PBE+U predicts that a freestanding sheet of MnPtSe2S2 has a magnetic moment of 0.50 μB per atom.
DFT-r2SCAN gives a (010) film of FeNiB (about 8 Å thick ({100} on the underlying tetragonal axes)) a magnetic moment of 0.92 μB per atom.